Computed values

| compound | symmetry | case | method | result |
|---|---|---|---|---|
| KSb2Se4 | P-1, no. 2 | - | r²SCAN+rVV10 | K 3p orbital occupancy per atom 6.0; occupied K 3p band centre relative to the VBM -13.93 eV; Sb 5s orbital occupancy per atom 1.8; occupied Sb 5s band centre relative to the VBM -8.65 eV; Sb 5p orbital occupancy per atom 2.6; Se 4p orbital occupancy per atom 4.5 |
| Rb8Au5Cl | I-4, no. 82 | - | r2SCAN meta-GGA | dNN(Rb–Cl) 3.39 Å; dNN(Rb–Au) 3.46 Å |
| Sc3Pd4Sn | P4/mmm, no. 123 | 119Sn Mössbauer effect | r2SCAN meta-GGA | Sn isomer shift δ (vs. CaSnO3 or SnO2) 1.54 mm/s; QS(Sn) -0.32 mm/s; main component Vzz of the EFG tensor at Sn 3.82 ×10²¹ V/m²; Sn-site field-gradient asymmetry parameter 0.00 |
| PtSbS | P2_13, no. 198 | - | r2SCAN meta-GGA | stiffness coefficient c11 167 GPa; stiffness coefficient c12 79.8 GPa; stiffness coefficient c44 35.4 GPa |
| C12H14N2O2S | P2_1, no. 4 | - | r²SCAN+rVV10 | VB1–VB2 splitting 0.00 eV |
| CaMg2Se3 | Immm, no. 71 | - | r2SCAN meta-GGA | magnitude of the Mg quadrupole coupling constant 2.58 MHz; highest ν_NQR(Mg) 0.758 MHz |
| Nb2VW | P4/mmm | - | r2SCAN meta-GGA | average Bader volume of Nb 16.2 Å^3; average Bader volume of V 13.1 Å^3; average Bader volume of W 20.8 Å^3 |
| C13H16N2O2 | Cc, no. 9 | - | r²SCAN+rVV10 shifted to the HSE06 gap | direct-transition absorption onset at α = 1 × 10⁴ cm⁻¹ 4.02 eV; calculated excess of the optical onset over the energy gap 0.00 eV; direct-transition absorption onset at α = 10 × 10⁴ cm⁻¹ 4.08 eV; direct contribution to the absorption coefficient at 589 nm 0.00 per μm; theoretical maximum power conversion efficiency of a 0.5 μm thick solar cell from direct absorption 0.0 % |
| Sr2MnN3 | P-1, no. 2 | - | r2SCAN meta-GGA | shear elastic modulus 49.7 GPa; tensile modulus 127 GPa; Poisson's ratio 0.28; crystallographic density Dx 4.88 g/cc; incompressibility K 92.5 GPa; elastic anisotropy index Aᵁ 0.60 |
| CrBr2·2H2O | C2/m, no. 12 | - | HSE06 hybrid DFT | calculated minimum direct band gap 2.95 eV |
| YMg2Ga9 | P4/mmm, no. 123 | - | r2SCAN meta-GGA | Y 4d orbital occupancy per atom 2.4; yttrium 4d band centre (filled states only, Fermi level at zero) -2.78 eV; Ga 4s orbital occupancy per atom 1.2; gallium 4s band centre (filled states only, Fermi level at zero) -5.85 eV; Ga 4p orbital occupancy per atom 2.1; gallium 4p band centre (filled states only, Fermi level at zero) -3.72 eV |
| C10H6Ag2N10O6 | C2/c, no. 15 | - | r²SCAN+rVV10 | rate of change of the band gap with pressure -47.3 meV/GPa; calculated hydrostatic deformation potential of the gap (dE_g/dlnV) 1.21 eV; calculated dE_g^dir/d ln V 1.28 eV; incompressibility K 25.6 GPa |
| Sc4Zn3Sn | R-3m, no. 166 | - | r2SCAN meta-GGA | R at λ = 450 nm 46 %; R at λ = 550 nm 50 %; R at λ = 633 nm 53 %; R at λ = 650 nm 55 % |
| Li2ZnSnSe4 | Pc | - | r2SCAN meta-GGA | me* 0.36 mₑ |
| YNb2Ir2 | I4/mmm | - | r2SCAN meta-GGA | formation energy -0.6 eV atom⁻¹ |
| Ca5C4S | Cm, no. 8 | - | r2SCAN meta-GGA | density of states at the Fermi energy 0.37 per eV per atom |
| V2Ir5Pd | Amm2, no. 38 | - | r2SCAN meta-GGA | main component Vzz of the EFG tensor at Pd -2.03 ×10²¹ V/m²; Pd-site field-gradient asymmetry parameter 0.91; magnitude of the Pd quadrupole coupling constant 32.5 MHz; highest ν_NQR(Pd) 8.71 MHz |
| CdSb2O4 | C2/m, no. 12 | - | HSE06 hybrid DFT | calculated minimum direct band gap 3.49 eV; calculated band-gap energy (incl. SOC) 3.35 eV; calculated spin-orbit-corrected direct band-gap energy 3.48 eV |
| W2Ir5Pt | Amm2, no. 38 | - | r2SCAN meta-GGA | orbital-resolved DOS at EF for W 5d (eV⁻¹ per W atom) 0.55; orbital-resolved DOS at EF for Ir 5d (eV⁻¹ per Ir atom) 0.58; orbital-resolved DOS at EF for Pt 5d (eV⁻¹ per Pt atom) 0.49 |
| YMg3Pd | P2_1/m, no. 11 | - | r2SCAN meta-GGA | unscreened Drude plasma energy 3.83 eV; lowest unscreened intraband plasma energy over electric-field directions 3.56 eV; lowest plasmon frequency 10.42 eV; plasmonic figure of merit −ε′/ε″ at 633 nm 0.59; solar absorptance of an opaque sample 31 %; luminous transmittance T_lum for a 10 nm thin film 28 % |
| K2CuNbSe4 | Fddd, no. 70 | - | r²SCAN+rVV10 | me* 1.60 mₑ |
| CaZr4Se8 | R-3m, no. 166 | - | r²SCAN+rVV10 | density of states at the Fermi energy 0.35 per eV per atom |
| Ca2Pd5Bi3 | Cmc21 | - | r2SCAN meta-GGA | formation energy -0.6 eV atom⁻¹ |
| MgIr2Ge | P4/mmm | - | r2SCAN meta-GGA | dNN(Ir–Ge) 2.64 Å; dNN(Mg–Ir) 2.64 Å |